Formula  Space group  Theory  Average distance from Si to its 2 nearest neighbors [Å]  Average distance from Sn to its 2 nearest neighbors [Å]
Ge4Sn5SiC6  Cm, #8  r2SCAN meta-GGA  1.948  2.235